Calculated properties

When the Hf–Si complex (Hf_Si–Si_N) in beta-trisilicon tetranitride (space group P6_3/m) (charge -2, spin 1/2, on the N site with 3 Si at a mean 1.74 Å, about C1 symmetry, nucleus: Hf with 4 N at 2.07 to 2.93 Å, part of the defect, 2.78 Å from the atom with the most spin) is calculated with PBEsol on HSE06 geometries, the net spin on the atom (in its Voronoi cell) is 0.171 electrons.
When the reaction Cu* + pyridine(g) → Cu(py)* (py = pyridine) at a top Cu atom (originally bonded to 3 Cl) on CuCl(110) (1.60 nm² cell) is calculated with rev-vdW-DF2//r2SCAN+rVV10 (remark: not checked against measurements; the whole slab distorted, so it may not be the real surface), the reaction energy of the ligand's uptake is -1.01 eV.
We ran HSE on the Sr–Ta complex (Sr_Hf–Ta_Hf) in monoclinic hafnium(IV) oxide (space group P2_1/c) (charge -2, spin 1/2, about C1 symmetry, nucleus: Ta with 7 O at 1.94 to 2.29 Å, part of the defect and with the most spin) (remark: transition-metal guests' couplings missed their lab check; the orbital term is left out, and may be large; the isotropic part lacks core polarization; in a test radical the isotropic part was over 25% off the all-electron value) and found that its axial ¹⁸¹Ta hyperfine coupling b (A∥ = a + 2b) is -71.5 MHz.
When a C atom (in CH3O; bonded to 3 H and O) of reacted SiMe3(OMe) (split into C3H9Si (on O) and CH3O (on Zr)) on bare monoclinic ZrO2(-111) (coverage 0.75 per nm²) is calculated with r2SCAN on r2SCAN+rVV10 geometries (remark: other products may be lower), the Bader charge of C (ground state) is 0.50 e, the Bader charge of C (with the core hole, counting its charge) is -0.55 e and the adsorbate's gain of Bader electrons with the core hole (which overstates the charge transfer) is 0.18.
When the elementary step SiIN(C(CH3)(NCH3))(CH3)* → SiI* + Me-amd* on CoSi2(110) with mixed Co/Si termination (Me-amd: N,N'-dimethylacetamidinate) is calculated with harmonic transition-state theory on optB88-vdW//rev-vdW-DF2 (remark: the same calculation in rev-vdW-DF2 missed its lab check on barriers), the log10 of the forward rate constant in s⁻¹ (200 °C) is 8.4, the log10 of the forward rate constant in s⁻¹ (300 °C) is 9.2, the log10 of the forward rate constant in s⁻¹ (400 °C) is 9.8 and the log10 of the backward rate constant in s⁻¹ (300 °C, per site at unit coverages) is 4.7.
When the band of the Si-O stretch of OH bonded to Si (mixed with the bend of OH bonded to Si; motion of the slab's own bonds; the higher in wavenumber of 2 such; one mode per cell) at the reacting site after the step O-H* + SiMe3(OEt) → O-SiMe2(OEt)* + CH4 on amorphous SiO2 with 4.1 OH per nm² (1.5 nm² cell) is calculated with rev-vdW-DF2 (remark: one small patch, and a learned potential made the glass; the product may have lower forms), the mean length of the stretching bonds is 1.610 Å.
We ran PW6B95-D3(BJ)//ωB97X-D3(BJ) on the gas-phase oxidative addition Ru(chd)(CO)2 + HF → RuH(chd)F(CO)2 (chd: 1,3-cyclohexadiene) (remark: the same calculation in ωB97M-V missed its lab check on transition metals' reaction enthalpies) and found that its reaction enthalpy at 298 K is -20.8 kJ/mol.
We ran LC-ωPBE-D3(BJ)/SMD//B3LYP-D4 with no outer waters on the aqueous conversion of [Fe(CH2N5)2(H2O)4] (octahedral, quintet, ligand bound by 2 ring N) to [Fe(CH2N5)2(H2O)3] (trigonal bipyramidal, quintet, ligand bound by 2 ring N) (balanced by liquid water; ligand, in any protonation state: 5-aminotetrazolate) (remark: not checked against measurements) and found that its standard Gibbs energy change at 25 °C is 1.2 kJ/mol.
When the Be–vacancy complex (Be_Ga–V_O) in monoclinic gallium sesquioxide (in its lowest form at each charge) is calculated with r²SCAN (remark: its two charges lie on unlike sites or axes; not checked against measurements), the transition level above valence band (+1/-1) is 2.64 eV, the pressure coefficient of the transition level's height above the valence band (+1/-1) is 7 meV/GPa and the pressure coefficient of the transition level's depth below the conduction band (+1/-1) is 38 meV/GPa.
We ran rev-vdW-DF2 on the band of the Si-O stretch of O bonded to two Al and Si (mixed with the bend of OH bonded to two Al; skeletal bend at Si bonded to three C and O; one mode per cell) at the reacting site before the step O-SiMe3* + TiCl4 → O-TiCl3* + SiMe3Cl (earlier: SiMe3(NMe2) binds at O-H and loses NMe2 as HNMe2) on hydroxylated alpha-Al2O3 (0001) carrying 15.3 × 10¹⁴ bridging OH/cm² (1.4 nm² cell) and found that its mean length of the stretching bonds is 1.666 Å.
When Y on C's site in C (space group Fd-3m) (charge +1, no free-carrier scattering, 1e20 defects/cm³) is calculated with r2SCAN + T-matrix and Boltzmann transport (remark: this method missed its lab check on dopants that give free carriers; rough, as its electronic state depends on the k-points; rough, as a distortion around the defect is nearly unstable; its structure depends on the supercell's size), the lattice thermal conductivity at 300 K (with only the defect's mass change) is 565 W/(m K) and the lattice thermal conductivity at 300 K (with only the defect's force-constant change) is 440 W/(m K).
When a Zn atom (in C2H5Zn; bonded to C, and to 2 O of the surface) of reacted ZnEt2 (split into C2H5Zn (on O) and C2H5 (on Zn)) on hydroxylated wurtzite ZnO(0001), with 5.6 bridging OH per nm² (coverage 0.92 per nm²) is calculated with r2SCAN ΔSCF on r2SCAN+rVV10 geometries (remark: its lab check passed, but had no case like this; the slab has an unscreened polarization field; other products may be lower), the final-state (screening) part of the Zn 2p3/2 shift (relative to the substrate's own line) is 0.12 eV.
When gaseous Co(MeCp)H (name: hydrido(methylcyclopentadienyl)cobalt) is calculated with G0W0@ωB97X-D3(BJ)//ωB97X-D3(BJ) (remark: not checked against measurements), the binding energy of occupied level 13 (counted from the highest, with levels of like energy grouped) is 12.7 eV, the binding energy of occupied level 14 (counted from the highest, with levels of like energy grouped) is 12.9 eV, the binding energy of occupied level 15 (counted from the highest, with levels of like energy grouped) is 13.0 eV, the binding energy of occupied level 16 (counted from the highest, with levels of like energy grouped) is 13.3 eV, the binding energy of occupied level 17 (counted from the highest, with levels of like energy grouped) is 13.4 eV and the binding energy of occupied level 18 (counted from the highest, with levels of like energy grouped) is 13.6 eV.
We ran PBE0-D3(BJ)/SMD//B3LYP-D4 on Al–O bond cleavage in AlCl2(H2O)-OAl(OH)2(H2O) (a cluster model of Al2O3) by HF in aqueous solution (3 further explicit waters, etchant at 1 mol/L, a path on which the metal first binds the new group) (remark: this method missed its lab check; the change with temperature is unreliable; the metal has fewer neighbors than in many solids, so may react far more easily than its film; the metal may hold too few waters; ωB97M-V's barriers on metals are below measured ones; forms with a further bridge, which can be much lower, were left out) and found that its log10 of the Eyring rate per bond in s⁻¹ (80 °C, 1 mol/L of etchant) is 5.6.
We ran r2SCAN+rVV10 on a B atom (in BCl2; bonded to 2 Cl, and to Si of the surface) of reacted BCl3 (split into BCl2 (on Si) and Cl (on Si)) on (2×2) adatom and rest-atom reconstruction of bare Si(111) (coverage 0.65 per nm²) (remark: the real surface's full reconstruction is left out; other products may be lower) and found that its shortest bond length B-Cl is 1.75 Å, its longest bond length B-Cl is 1.76 Å, its bond length B-Si (to the surface) is 2.01 Å and its height above the adsorbate-free surface's top heavy atom is 0.8 Å.
When randomly placed V vacancies in V3Si (space group Pm-3n) (6.2 per 100 lattice sites, or 8% of the V sites, begun with parallel moments) is calculated with GGA-PBEsol, the root-mean-square displacement of the atoms from their lattice sites is 0.10 Å and the largest principal strain against the perfect crystal at equal volume (in any cell, uncertain by up to 2 points) is 0.7 %.